First-principles data

When SnZn$_{3}$O$_{4}$ (C2/m) is calculated with SevenNet-l3i5 (machine-learned potential) (remark: without LO-TO splitting), the highest optical phonon frequency at Γ is 447 cm^-1.
When Co$_{3}$Rh (P$\bar{6}$m2) is calculated with r2SCAN, the near-Fermi-level density of states (DOS, window half-width ≈ 0.2 eV) is 0.761 states/eV per atom, the avg. Fermi velocity v$_{F}$ is 3.910 10⁵ m/s, the spin polarization around the Fermi energy is -58.71 % and the maximum spin magnetic moment on a single atom is 2.020 Bohr magnetons.
When Mg$_{2}$NbTe$_{2}$ (P6$_{3}$/mmc) is calculated with PBE+D3(BJ), the ρ$_{calc}$ is 5.576 g/cm3, the nearest-neighbor distance averaged over all atoms is 2.766 Å, the cell parameter a is 4.625 Å, the lattice parameter c is 12.75 Å and the mean distance between the niobium site and the 6 closest atoms is 3.071 Å.
We ran PBEsol on MnZrO$_{3}$ (R$\bar{3}$) and found that its cell parameter a is 5.394 Å, its lattice parameter c is 14.24 Å, its ρ$_{calc}$ is 5.391 g/cm3 and its nearest-neighbor distance averaged over all atoms is 2.053 Å.